| Crystal | Symmetry | System | Functional | Remark | Formation energy [eV/atom] | experiment |
|---|---|---|---|---|---|---|
| NiSi | Pmmn | - | MACE-MPA-0 (machine-learned potential) | doubtful: it relaxed to a cell whose proportions differ from the given one's by over 8% | -0.5 | NiSi (Pnma): formation enthalpy = -86.1 kJ/mol (298 K) |
| MgO₃Si ilmenite | - | - | PBE+D3(BJ) | doubtful: it includes the strain energy of another functional's geometry | -2.8 | formation enthalpy = -1486.6 kJ/mol (ilmenite, 298 K) |
| ordered Ga₀.₅Al₀.₅N | R3m | - | PET-MAD-S 1.6 (machine-learned potential) | - | -1.2 | - |
| ZrTiSi4 | F222 | - | MACE-MPA-0 (machine-learned potential) | - | -0.5 | - |
| galena (PbS) | Fm3̄m | - | PET-OMat-S (machine-learned potential) | - | -0.6 | formation enthalpy = -100 kJ/mol (298 K) |
| rutile-type O₂Zr | - | - | DFT (PBEsol) | - | -3.5 | O2Zr (α, P21/c): formation enthalpy = -3.7915 eV/atom (298 K) |
| GaAl₂As₃ (gallium aluminum arsenide) | Imm2 | - | MACE-MPA-0+D3(BJ) (machine-learned potential) | - | -0.4 | - |
| intermetallic TaW | Cmmm | - | DFT-LDA | doubtful: it includes the strain energy of another functional's geometry | 0.0 | - |
| chalcopyrite AlCuTe₂ | - | - | revPBE+D3(BJ) | doubtful: it includes the strain energy of another functional's geometry | -0.2 | - |
| ordered W₀.₅Mo₀.₅Se₂ | Pm | free-standing 2D crystal, layer count 1 | DFT-LDA | doubtful: it includes the strain energy of another functional's geometry | -0.6 | - |
| intermetallic SrAlSn | P6₃/mmc | - | WC | doubtful: it includes the strain energy of another functional's geometry | -0.5 | - |
| Ca₂HN | P3̄m1 | - | DFT-LDA | doubtful: it includes the strain energy of another functional's geometry | -1.0 | - |